Simulation summary

Calculations on LiMgPtGa [P63mc, #186] with r2SCAN+rVV10 yield a volume of 16.4 Å³/atom.

With DFT-HSE06, we obtain for Mg3HgS2Cl4 [C2/m, #12] a volume of 26.1 Å³/atom.